According to PBEsol+D3(BJ), Al7GaN4P4 in P1 (remark: doubtful: it includes the strain energy of another functional's geometry) has an energy of mixing from Ga2NP and Al2NP in the Cm structure of 17.72 meV/atom.